Computed values

formula & space group & system & theory & remark & result & measured \\
\hline
FeCo₂Pd & Pmmm, no. 47 & - & PET-OMat-S (machine-learned potential) & - & Voigt–Reuss–Hill shear modulus 51.78 GPa; polycrystalline Young's modulus (Hill) 139.0 GPa; Poisson's ratio from the Hill-averaged bulk and shear moduli 0.343; longitudinal wave velocity of the polycrystalline aggregate 4.789 km s⁻¹; S-wave velocity of the polycrystalline material 2.344 km s⁻¹; Debye temperature ΘD from the average sound velocity 339.2 K & - \\
ZrTiSi2 & Pmn21 & +1% biaxial strain in the (001) plane & GGA-PBE & - & longest Si–X distance (X = first-shell neighbor) 2.959 Å; lattice strain Δd/d0 of the (001) planes -0.505 % & - \\
MgHgZn₃Se₅ & R3m, no. 160 & - & GGA-PBE & - & atomic volume 25.6 Å³ per atom & - \\
Ag₂Te & Cmce, no. 64 & - & TPSS & doubtful: it includes the strain energy of another functional's geometry & E_f 0.05 eV atom⁻¹ & Ag2Te (P21/c): formation enthalpy = -36 kJ/mol (298.15 K) \\
CdZn₃Se₄ & Cm, no. 8 & at a pressure of 12 GPa & GGA-PBE & - & conduction-band effective mass 0.11 m_0 & - \\
Fe₃Al & Fm3̄m, no. 225 & - & DFT-LDA & - & electronic DOS in a window of about ±0.2 eV centered on the Fermi energy 0.877 states/eV per atom; Fermi-surface average of vF 2.634 10⁵ m/s; spin polarisation in the vicinity of the Fermi level -52.92 %; maximum site-projected spin moment 2.433 μ_B & ordered moment = 2.14 μB (D03, for Fe, the other Fe site, not Fe1) \\
BiAlPAs & Pmm2, no. 25 & cell parameters taken from InAlPAs & GGA-PBE & - & electronic DOS in a window of about ±0.2 eV centered on the Fermi energy 0.194 states/eV per atom; Fermi-surface average of vF 6.002 10⁵ m/s & - \\
Zn10SSe8Te & Cm & - & GGA-PBEsol & - & E_f -0.64 eV atom⁻¹ & - \\
Ga₂AlNSb₂ & P3m1, no. 156 & - & GGA-PBE & - & crystallographic density Dx 4.966 g/cc; ⟨dNN⟩ 2.318 Å; a 4.044 Å; c-axis length 10.01 Å; ⟨dNN⟩ (N site, 4-fold coordination) 2.249 Å & - \\
CaMgAsI & Pmm2 & +3% biaxial strain in the (001) plane & PBE+D3(BJ) & - & atomic volume 36.4 Å³ per atom & - \\
Ti3MoSi3Ge & Pm & - & DFT-LDA & doubtful: it includes the strain energy of another functional's geometry & E_f -0.47 eV atom⁻¹ & - \\
PtCrO₂ & C2/m, no. 12 & under uniaxial strain of +3.6% in the [001] direction & MACE-MPA-0 (machine-learned potential) & doubtful: it relaxed to a cell whose proportions differ from the given one's by over 8% & strain energy per atom 15.40 meV/atom; axial stress under uniaxial loading (tensile positive) 12.40 GPa & - \\
MgSnO₂I₂ & Pmm2, no. 25 & - & PBE+D3(BJ) & - & E_f -1.52 eV atom⁻¹ & - \\
IrAl₇ & C2/m, no. 12 & at a pressure of 3 GPa & PET-MAD-S 1.6 (machine-learned potential) & - & atomic volume 14.5 Å³ per atom & - \\
CaAl₂ZrO₆ & P4/mmm, no. 123 & - & GGA-PBE & - & atomic volume 10.0 Å³ per atom & - \\
NaY₂FeO₆ & R3̄, no. 148 & - & SevenNet-l3i5 (machine-learned potential) & without LO-TO splitting & maximum zone-center phonon frequency (no LO-TO splitting) 598 cm-1 & - \\
Sr₃Ca₃Au₂ZnHg & Amm2, no. 38 & under biaxial strain of +2.4% in the (001) plane & GGA-PBE & - & calculated band gap Eg 0.00 eV & - \\
IrMoO5 & Pmma & +3.6% shear strain between [001] and [010] & PET-MAD-S 1.6 (machine-learned potential) & - & strain energy per atom 3.316 meV/atom; shear stress 2.530 GPa & - \\
Mg2IBr3 & - & sheet & GGA-PBEsol & doubtful & electron affinity 3.21 eV & - \\
MgZnSnGeO₆ & R3, no. 146 & - & PW91 & - & calculated band gap Eg 2.44 eV & - \\
In₂GaAlSe₆ & R3, no. 146 & - & MACE-MPA-0 (machine-learned potential) & - & single-crystal elastic constant C44 9.09 GPa & - \\
Ga₄P₃As & Amm2, no. 38 & - & MACE-MPA-0 (machine-learned potential) & - & lowest zone-center optical phonon frequency (negative if imaginary) 74.42 cm-1 & - \\
TaOsMgZn & P4mm & at 8 GPa & GGA-PBE & - & calculated band gap Eg 0.00 eV & - \\
InBGaAl₂As₅ & R3m, no. 160 & - & PET-OMAD-S (machine-learned potential) & - & lowest zone-center optical phonon frequency (negative if imaginary) 35.42 cm-1 & - \\